According to r2SCAN+rVV10, a gain peak (mostly the N-H stretch of weakly hydrogen-bonded NH bonded to two Si; the 3rd highest in wavenumber of 3 such) in the infrared difference spectrum (after less before, reacting groups only, field normal to the surface, 20 cm-1 line width) of the step N-H* + HfCl4 → N-HfCl3* + HCl on β-Si3N4(10-10) with surface densities of 4.5 nm⁻² for NH2 and 4.5 nm⁻² for NH (in-plane cell area of 1.3 nm²) (remark: not checked against measurements; the product may have lower forms) has an IR intensity gain per cell, expressed as a single line of equal peak height of 40 km/mol.
At the rev-vdW-DF2 level, an ordered monolayer of the sulfonic acid C12H26O3S (R-SO3H → RSO3* + ½ H2, R = dodecyl) on bare Ag(111) substrate (4.63 molecules/nm², 1 per cell) (remark: not checked against measurements) shows a reaction energy per molecule relative to the uncoated surface and gas-phase molecules (negative = favorable) of -1.73 eV, a reaction energy per unit area relative to the uncoated surface and gas-phase molecules (negative = favorable) of -8.0 eV/nm² and a substrate work function before coating of 4.77 eV.
At the HSE06-D3(BJ)//r2SCAN+rVV10 level, the reaction Cu(acnac)2* + 2 H* (on O) → Cu vacancy holding 2 H + Cu(acnac)2(g) (acnac = 4-iminopent-2-en-2-olate) at a top Cu atom (originally bonded to 3 O) on (111)-oriented CuO with a clean surface (surface area of 1.39 nm² per cell) (remark: not checked against measurements; a state may be metastable; another spin state is close in energy; includes a change of distant moments; its electronic state is in doubt; r2SCAN+rVV10 distorts this crystal's cell) shows an energy required for desorption of the etch product of 2.21 eV.
At the r2SCAN on HSE06 geometries level, Ge on C's site next to a vacancy of C in C (Fd-3m) (charge 0, spin 1, about D3d symmetry, nucleus: C with 4 C at 1.51 to 1.56 Å, 1.51 Å from the atom with the most spin, mean of 12 alike) (remark: in a test radical the isotropic part was over 25% off the all-electron value) shows an isotropic ¹³C hyperfine coupling constant of -3.30 MHz and a dipolar ¹³C hyperfine coupling constant T (A∥ = a_iso + 2T) of 0.86 MHz.